DFT results

formula & symmetry & method & shear modulus (Hill average) [GPa] & Young's modulus (Hill average) [GPa] & elastic constant C11 [GPa] & elastic constant C12 [GPa] & elastic constant C13 [GPa] & elastic constant C33 [GPa] \\
\hline
O$_{5}$Sc$_{2}$Sr$_{3}$Te & P4/mmm & MACE-MPA-0 (machine-learned potential) & 44.98 & 114.3 & 157.3 & 89.01 & 42.54 & 113.1 \\